DFT results

(101)-oriented α-cristobalite SiO2 capped with 4.9 NH2 per nm² of surface, tricarbonyl(trimethylenemethane)ruthenium adsorbed, 1.63 nm² cell by transition-state theory on optB88-vdW//r2SCAN+rVV10 (remark: not checked against measurements; the slab has a lower form; the surface is metastable, as it has a lower form) => Arrhenius activation energy of molecular desorption (250 °C) 0.57 eV, log10 of the rate constant of molecular desorption in s⁻¹ (150 °C) 10.1, log10 of the rate constant of molecular desorption in s⁻¹ (250 °C) 11.4, log10 of the rate constant of molecular desorption in s⁻¹ (350 °C) 12.3, log10 of the rate constant of molecular desorption in s⁻¹ (450 °C) 12.9
bare TiN(100) surface, reaction Ru(tmm)(CO)3 → Ru(tmm)(CO)2* + CO* (Ru(tmm)(CO)3 = tricarbonyl(trimethylenemethane)ruthenium) at a full inhibitor layer of 1-octanethiol (bound by OctSH → C8H17S* + ½ H2; 5.6 per nm²), less one molecule per cell,, 1.78 nm² cell by optB88-vdW//r2SCAN+rVV10 (remark: not checked against measurements; a higher saddle may lie on the way; from a constrained structure, not a true saddle; its electronic state is in doubt; the reference layer relaxed to a lower form) => activation barrier (from the adsorbed state) 2.68 eV
clean W(110), reaction Mo(cht)(CO)3 → Mo(cht)(CO)2* + CO* (Mo(cht)(CO)3 = tricarbonyl(cycloheptatriene)molybdenum) at a full inhibitor layer of ethanol (bound by EtOH → C2H5O* + ½ H2; 6.7 per nm²), 1.48 nm² cell, gas at 10 Pa by transition-state theory on r2SCAN+rVV10 (remark: not checked against measurements; a higher saddle may lie on the way; a spectator ligand has slipped on or left its metal; from a constrained structure, not a true saddle; other bonds change too; the inhibitors move aside, over an unknown barrier; the top is only an upper limit; the top may be a constrained point on the way into the layer; with estimated vibrations) => log10 of the net rate per site in s⁻¹, ignoring competing reactions (150 °C) -34.5, log10 of the net rate per site in s⁻¹, ignoring competing reactions (250 °C) -28.9, log10 of the net rate per site in s⁻¹, ignoring competing reactions (350 °C) -24.9
amorphous HfO2 with 6.7 OH per nm², reaction O-H* + GaMe3 → O-GaMe2* + CH4 (GaMe3 = trimethylgallium) at a full inhibitor layer of butanethiol (bound by BuSH + OH* → C4H9S* + H2O; 3.3 per nm²), less one molecule per cell,, 1.19 nm² cell by r2SCAN+rVV10 (remark: not checked against measurements; one patch of a glass that a learned potential made) => transition-state energy (relative to the separated reactants) -0.11 eV, activation barrier (from the adsorbed state) 0.88 eV, shift of the transition-state energy by the inhibitor (inhibited less uninhibited surface, each at its best site) 0.54 eV, reaction energy (from the separated reactants to the adsorbed products) -1.05 eV, reaction energy (from the separated reactants to the separated products) -0.90 eV
clean Cu(111), reaction HfCp(NMe2)3 → C11H22HfN3* + H* (by C-H scission; HfCp(NMe2)3 = (cyclopentadienyl)tris(dimethylamido)hafnium) at a full inhibitor layer of butanoic acid (bound by nPrCOOH → C4H7O2* + ½ H2; 6.1 per nm²), less one molecule per cell,, 1.48 nm² cell, gas at 10 Pa by transition-state theory on r2SCAN+rVV10 (remark: not checked against measurements; a higher saddle may lie on the way; a product has no bond to the surface, and might desorb; an unconfirmed saddle; assumes that the H is carried off; the inhibitors move aside, over an unknown barrier; with estimated vibrations) => log10 of the net rate per site in s⁻¹, ignoring competing reactions (150 °C) -26.7, log10 of the net rate per site in s⁻¹, ignoring competing reactions (250 °C) -22.1, log10 of the net rate per site in s⁻¹, ignoring competing reactions (350 °C) -18.9
Ru(0001) with a (2×2) overlayer of 0.25 ML O in hcp hollow sites, reaction Hf(OtBu)4 → Hf(OtBu)3* + OtBu* (Hf(OtBu)4 = tetrakis(tert-butoxo)hafnium), 1.76 nm² cell by r2SCAN+rVV10 (remark: this method missed its lab check on barriers; the saddle covers only part of the step; the saddle may be that of another motion) => transition-state energy (relative to the separated reactants) -1.94 eV